DFT results

- Ta3Ga2 [P4/mbm]: r2SCAN N(E) within ~0.2 eV of E$_F$ 0.292 states/eV per atom
- NbO$_4$Ru [Cmmm]: AM05 N(E) within ~0.2 eV of E$_F$ 0.642 states/eV per atom, DOS spin polarization near E$_F$ -40.50 %, largest local spin magnetic moment μ$_{spin}$ 0.709 μB